## Ca2LaGaN (space group P4/mmm, No. 123)
DFT-PBEsol results
lowest optical phonon at the zone centre (negative if imaginary): 54.59 cm⁻¹

## LaZrCo2Si2 (space group P-3m1, No. 164)
DFT-r2SCAN results
lowest optical phonon at the zone centre (negative if imaginary): 86.46 cm⁻¹

## Hf3ZrN (space group Pm-3m, No. 221)
DFT-PBEsol results
formation energy: -0.81 eV/atom

## CaCo2Si2 (space group I4/mmm, No. 139), +3% [110] uniaxial strain, lateral dimensions fixed
DFT-r2SCAN results
remark: without LO-TO splitting
highest zone-center phonon frequency: 384 cm-1